Tl2Er in Cmmm was studied in r2SCAN, where its bulk modulus K equals 59 GPa.
Within r2SCAN, CrBaTeO6 in C2 is found to have a bulk modulus K of 99 GPa.
Bi6In2Sr5 in Pbam was studied in r²SCAN+rVV10, where its bulk modulus K equals 34 GPa.
InBiSe3 in R3m was studied in r²SCAN+rVV10, where its bulk modulus K equals 35 GPa.
ordered AgTe0.5S1.5 in Cc was studied in r²SCAN+rVV10, where its bulk modulus K equals 31 GPa.
ScLa4N4 in I4/m was studied in r2SCAN, where its bulk modulus K equals 84 GPa.
Within r2SCAN, SnSi23 in Pm-3n is found to have a bulk modulus K of 83 GPa.
Ti3Y4GeO14 in R-3m was studied in r2SCAN, where its bulk modulus K equals 207 GPa.
Within r²SCAN+rVV10, Tb10Si3Sb3 in P-62m is found to have a bulk modulus K of 76 GPa.
Within r2SCAN, Cu3Rh13 in Amm2 is found to have a bulk modulus K of 254 GPa.
CuRa in P63/mmc was studied in r²SCAN+rVV10, where its bulk modulus K equals 17 GPa.
Within r2SCAN, Al3CdSr in I4mm is found to have a bulk modulus K of 57 GPa.
Within r2SCAN, La3Ge2Si2 in C2/m is found to have a bulk modulus K of 71 GPa.
Within r2SCAN, Pr2Zr3O8Br2 in Pbcn is found to have a bulk modulus K of 72 GPa.
Within r2SCAN, Ta2ReTc in Fm-3m is found to have a bulk modulus K of 286 GPa.
Within r²SCAN+rVV10, PbGaZnSb3 in Imm2 is found to have a bulk modulus K of 48 GPa.